{"compound": "gas-phase reaction SiH3OCH3 → SiH3O + CH3", "method": "CCSD(T)//PBE0-D3(BJ)", "remark": "not checked against measurements", "reaction enthalpy ΔrH at T = 298 K [kJ mol⁻¹]": 389.9}